We ran LDA on a sheet of TiSSe (two layers, turned 180°, Se over S) and found that its density of states within about 0.2 eV of the Fermi level is 0.251 states/eV per atom.
When Bi<sub>2</sub>LiNaTe<sub>4</sub> (I-4m2) (1 + 1 superlattice) is calculated with r2SCAN, the mean electron mass is 0.07 m_e.
We ran PBEsol on Bi<sub>2</sub>Mg<sub>2</sub>Sr (P-3m1) (remark: doubtful: it includes the strain energy of another functional's geometry) and found that its energy of formation is -0.6 eV/atom.
When SnVS<sub>4</sub> (P2/m) is calculated with PBE+D3(BJ), the density is 4.233 g/cm³, the mean distance to the nearest neighbour is 2.407 Å, the lattice constant a is 5.418 Å, the lattice constant b is 3.442 Å, the lattice constant c is 6.268 Å and the β of the conventional cell is 90.80 °.
We ran PBE+D3(BJ) on a 2D sheet of SnTe<sub>2</sub> (two layers, parallel, Te over Te) and found that its lattice constant a is 4.054 Å, its mean distance to the nearest neighbour is 2.954 Å, its height between the outermost atoms is 10.95 Å and its spacing of the two layers' centres is 7.350 Å.
When Mn2Al2SiGe (P4mm) (1 + 1 superlattice) is calculated with SevenNet-0 (machine-learned potential), the volume is 14 Å³/atom.
We ran PBEsol on AlGa<sub>2</sub>BN<sub>2</sub>As<sub>2</sub> (Pc) (2 + 2 superlattice) and found that its energy of formation is -0.2 eV/atom.
When a 2D sheet of ZrS<sub>2</sub> (two layers, turned 180°, S over S) is calculated with PBE+rVV10L, the ionization energy is 6.4 eV.
We ran PET-MAD-S 1.6 (machine-learned potential) on AlTi<sub>2</sub>N MAX phase and found that its volume is 13 Å³/atom.
We ran PBEsol on TlKOSe (Pmm2) and found that its energy of formation is -0.7 eV/atom.
We ran PBE on Ru2NiPtGeSi3 (Pm) (1 + 1 superlattice) and found that its density of states within about 0.4 eV of the Fermi level is 0.297 states/eV per atom.
We ran PBE+D3(BJ) on Sb4S2TeSeI4 (Pm) (1 + 1 superlattice) and found that its density is 5.694 g/cm³, its mean distance to the nearest neighbour is 2.794 Å, its lattice constant a is 8.669 Å, its lattice constant b is 4.110 Å, its lattice constant c is 10.36 Å and its β of the conventional cell is 90.87 °.